PET-OMat-S (machine-learned potential) run on ordered W0.125Mo0.875 in I4/mmm finished: G_Hill = 115.6 GPa, Young's modulus (Voigt–Reuss–Hill average) = 300.9 GPa, c11 = 401.2 GPa, c12 = 201.0 GPa, c13 = 157.2 GPa, c33 = 445.5 GPa
HSE06+D3 run on Ar in Pm-3n, at 3 GPa (remark: doubtful: two programs disagree under rVV10) finished: wavenumber of the lowest-lying optical phonon at the Brillouin zone centre (negative if imaginary) = 45.04 1/cm
MACE-MPA-0 (machine-learned potential) run on K2Li2PtO4 in C2/m, -0.5% uniaxial strain along [001] finished: mean atomic volume = 12.7 Å³ per atom
PBEsol+DMFT run on MnSi2 in P6422, on the lattice of VSi2 finished: largest lasting magnetic moment of any d shell in the paramagnetic regime = 0.874 μ_B, highest instantaneous on-site magnetic moment of the d electrons = 2.056 μ_B, quasiparticle mass renormalisation = 2.016